Calculated properties

With rev-vdW-DF2, we obtain for the reaction MoO(acac)* → Mo(acac)* + O* on Mo(111) (acac: acetylacetonate) (remark: this method puts whole depositions too far uphill) a ΔE_rxn (species adsorbed separately) of 0.26 eV.
Calculations on the etch step *RuO3 + *Cl → RuO3Cl(g) (the Ru is an adatom, and takes Cl from the terrace) on Ru(0001) with 6.0 Cl per nm² on its terrace (1.01 nm² cell) with RPBE//r2SCAN+rVV10 (remark: not checked against measurements) yield a reaction energy to the adsorbed product in its lowest form found of 0.11 eV.